DFT results

Compound & Symmetry & System & Method & Remark & Result \\
\hline
Sn₃CuBa & I4mm & - & DFT-PBEsol & - & a-axis length 4.901 Å; unit-cell parameter c 10.85 Å; mass per unit volume 7.103 g/cm3; average nearest-neighbor distance 2.826 Å; shortest nearest-neighbor distance 2.592 Å \\
Ge₃Bi₂Te₆ & Cm & I on the Te site (I_Te) (site 4 of 6), 1 in 18 & rVV10 & - & density of states within about 0.4 eV of the Fermi energy 0.400 states/eV per atom \\
SnZnYb(101̄0) slab & P6₃mc & 4.0 Å film & DFT-r2SCAN & - & workfunction 3.8 eV \\
GaAl₂Li₃O₆ & C2/m & - & DFT-HSE06 & - & theoretical band gap 7.1 eV \\
Ge₁₁SiC₄ & Pm & neutral vacancy on the Ge sublattice (V_Ge) (site 5 of 11), 48-atom cell, from the pure elements & DFT-HSE06 & doubtful: it includes the strain energy of another functional's geometry & energy of formation 0.5 eV \\
FeAsSe & P21/c & (010) surface, 8.7 Å film & DFT-r2SCAN & - & average nearest-neighbor distance 2.285 Å; separation of the film's two opposite outermost atomic planes 7.517 Å; shortest nearest-neighbor distance 2.228 Å \\
HfZrNb2N4 & P3m1 & (11-20) surface, 4.6 Å film & DFT-r2SCAN & - & E_surf 2.5 J/m² \\
Ta₅Sb₄ & I4/m & - & DFT-PBEsol & - & ΔE_f -0.2 eV per atom \\
Cu2MoSe4 & I-42m & - & DFT-r2SCAN & - & conduction-band effective mass 1.23 m₀ \\
AgMnO2 & C2/m & neutral Mn vacancy, 36-atom cell, from the pure elements & DFT-HSE06 & not the ground state; doubtful: it includes the strain energy of another functional's geometry & energy of formation 6.5 eV \\
BiIrSc & F4̄3m & - & DFT-r2SCAN & - & density of states within about 0.2 eV of the Fermi energy 0.809 states/eV per atom; average Fermi velocity 4.116 10⁵ m/s \\
Sn₂AgAu & P2₁/m & - & DFT-HSE06 & - & theoretical band gap 0.0 eV \\